r2SCAN predicts that vanadium (V, which isn't a vacancy) on Ge's site in rutile GeO2 in P42/mnm (in its lowest form at each charge) (remark: not checked against measurements) has a lowest principal elastic dipole moment at charge +1 and E_F = E_v (positive sign: defect expands the lattice) of -0.8 eV, an elastic dipole P_mid (intermediate eigenvalue, positive for outward expansion of the crystal), charge +1, E_F = VBM of 0.5 eV and a most positive principal value of the elastic dipole tensor for charge state +1, Fermi level pinned at the VBM (positive for an expansive defect) of 5.2 eV.
r2SCAN+rVV10 on rev-vdW-DF2 geometries predicts that an ordered monolayer of the carboxylic acid C13H23F3O2 (R-COOH → RCOO* + ½ H2, R = 12,12,12-trifluorododecyl) on pristine (110) facet of W (remark: not checked against measurements; a small difference, which magnifies errors; at one density or more, a carboxylate has bent over, and binds through its carbon too) has a differential reaction energy per molecule from 3.54 to 4.04 molecules/nm² (negative = favorable) of -2.1 eV and a differential reaction energy per molecule from 4.04 to 4.72 molecules/nm² (negative = favorable) of -4.0 eV.
r2SCAN+rVV10 predicts that the band of the Si-O stretch of O bonded to Ru and Si (the higher in wavenumber of 2 such; one mode per cell) at the reacting site after the step O-H* + O-Ru(EtCp)* → (O)2Ru* + EtCpH (earlier: Ru(EtCp)(dmpd) binds at O-H and loses dmpd as Hdmpd; dmpd = 2,4-dimethylpentadienyl) on amorphous SiO2 slab bearing 4.1 OH per square nanometer of surface (1.5 nm² per periodic cell) (remark: not checked against measurements; one small patch, and a learned potential made the glass; the product may have lower forms) has an infrared intensity per cell for polarization perpendicular to the surface of 95 km/mol.
rev-vdW-DF2 gives AlH3(N(CH3)3) adsorbed on Ir(111) precovered with 1.9 hfac per nm² (1.61 nm² cell, hfac: hexafluoroacetylacetonate) (remark: it may split as it lands) a minimum bond length from adsorbed-species aluminum to surface iridium of 2.42 Å, a minimum bond length from adsorbed-species hydrogen to surface iridium of 1.64 Å, an Al-N bond length of the adsorbed species of 1.96 Å, a C-N bond length of the adsorbed species of 1.50 Å and a r_max(Al–H), adsorbate-internal bonds of 2.01 Å.
r2SCAN molecular dynamics predicts that the recoil ejection of Br from the surface of initially clean Si(100)-p(2×2) (asymmetric dimers) with 10.2 Br/nm² added (kick along the outward normal to the Br atom, which has 1 Br-Si bond to the surface and is outermost, 1.18 nm² cell at 0 K, one trajectory after a recoil of 3.014 eV, the departing fragment being the kicked atoms with any ligands that hung on them, less any that have broken away) has a M_frag (atomic spheres) at 21.94 fs of 0.00 Bohr magnetons, a M_frag (atomic spheres) at 41.2 fs of 0.00 Bohr magnetons, a M_frag (atomic spheres) at 72.99 fs of 0.00 Bohr magnetons, a M_frag (atomic spheres) at 112.74 fs of 0.00 Bohr magnetons, a M_frag (atomic spheres) at 220.06 fs of 0.06 Bohr magnetons and a M_frag (atomic spheres) at 295.57 fs of 0.08 Bohr magnetons.
LAK on r2SCAN geometries predicts that an O atom (bonded to 2 In and 1 Ga; 2.21 Å from the defect) at interstitial H (charge +1; as a hydroxyl; nearest metals Ga at 2.5 Å, In at 2.6 Å, In at 2.8 Å, In at 2.8 Å and In at 3.1 Å) in amorphous In-Ga-Zn-O (In:Ga:Zn = 2:3:1) (remark: such values missed their lab check; a learned potential made the glass) has a ¹⁷O NMR quadrupolar coupling parameter C_Q of 3.09 MHz.
rev-vdW-DF2//r2SCAN+rVV10 gives the reaction TiI2* + 2 F* → Ti vacancy + TiF2I2(g) at a top Ti atom (originally bonded to 4 O and 2 F) on anatase TiO2(101) fluorinated to 10.3 F per nm² (1.16 nm² slab cell) (remark: not checked against measurements; a state may be metastable) an E_des of the etch product of 2.71 eV.
RPBE on r2SCAN geometries gives Ge migration by the vacancy mechanism in ZrB2 in P6/mmm (on Zr's site, paired with a vacancy of Zr) (remark: not checked against measurements; may not be converged with the cell's size) an impurity–vacancy binding energy (positive if attractive) of 0.54 eV.